{"compound": "FeB2", "space_group": "P63/mmc", "system": "(10-10) surface, 7.2 Å film", "method": "DFT-PBEsol", "work function [eV]": 4.68}
{"compound": "HfVS2Te2", "space_group": "P2/m", "system": "sheet, 1 layer", "method": "HSEsol", "remark": "doubtful: this k-mesh is coarse for a metal", "work function [eV]": 5.62}
{"compound": "HfZrCoAs", "system": "(100) thin film, about 10 Å thick (on the ordered crystal's own axes)", "method": "HSEsol", "work function [eV]": 4.03}
{"compound": "Zr3Au(110)", "space_group": "P4/mmm, #123", "system": "9.0 Å film", "method": "HISS+SOC", "work function [eV]": 3.86}
{"compound": "Sc2MnC2", "space_group": "C2/m", "system": "(001) surface, 10.8 Å film", "method": "DFT-HSE06", "remark": "doubtful", "work function [eV]": 3.00}
{"compound": "ZrPd5Ag2", "space_group": "I4/mmm", "system": "(100) surface, 10.1 Å film", "method": "DFT-r2SCAN", "work function [eV]": 4.48}
{"compound": "Zr2Ta2Rh(101)", "space_group": "I4/mmm, #139", "system": "13.0 Å film", "method": "r2SCAN-L", "work function [eV]": 3.12}
{"compound": "Y2ZnIn(110)", "space_group": "P4/mmm, #123", "system": "12.7 Å film", "method": "DFT-HSE06", "work function [eV]": 3.74}
{"compound": "Sc3SnO(100)", "space_group": "P4/mbm, #127", "system": "12.3 Å film", "method": "DFT-HSE06", "work function [eV]": 2.67}
{"compound": "SnGeTe3", "system": "sheet", "method": "DFT-r2SCAN", "work function [eV]": 5.02}
{"compound": "RuCo2Cu(100)", "space_group": "I-4m2, #119", "system": "5.3 Å film", "method": "DFT-HSE06", "work function [eV]": 4.36}
{"compound": "Ca5ZnPb3(11-20)", "space_group": "P6_3/mcm, #193", "system": "9.4 Å film", "method": "DFT-HSE06", "work function [eV]": 3.44}
{"compound": "SrGa2Al(010)", "space_group": "Pnma, #62", "system": "10.4 Å film", "method": "DFT-HSE06", "work function [eV]": 3.70}
{"compound": "Pd7Cu4Ga(10-10)", "space_group": "P-3m1, #164", "system": "7.3 Å film", "method": "DFT-PBEsol", "work function [eV]": 5.09}
{"compound": "LaTiSb2(100)", "space_group": "P4/nmm, #129", "system": "12.7 Å film", "method": "r2SCAN+SOC", "work function [eV]": 3.71}
{"compound": "La2CoPtO6(010)", "space_group": "P2_1/c, #14", "system": "5.8 Å film", "method": "DFT-PBEsol", "work function [eV]": 4.53}